Formula  Space group  experimental value  Method  Result
Zn2AlSbSe2  Imm2  -  r²SCAN  D_calc 4.86 g/cm3; energy relative to competing phases 22 meV per atom; atomization energy per atom 2.99 eV per atom
MoSnO₄F₂  P2₁/m, no. 11  -  r2SCAN+rVV10  D_calc 5.36 g/cm3; atomization energy per atom 5.02 eV per atom
V₇S₈  C2/m, no. 12  V7S8 (eliopoulosite, P3221): density 4.545 g/cm³ (single crystal, from X-ray cell and empirical formula with minor Ni, Fe, Co, Mo, X-ray density)  r²SCAN  D_calc 4.18 g/cm3; energy relative to competing phases 11 meV per atom; atomization energy per atom 5.06 eV per atom
lithium perrhenate (LiReO₄)  P3₁21, no. 152  LiReO4 (P-1): density 4.81 g/cm³  r²SCAN  D_calc 4.20 g/cm3; energy relative to competing phases 14 meV per atom; atomization energy per atom 5.40 eV per atom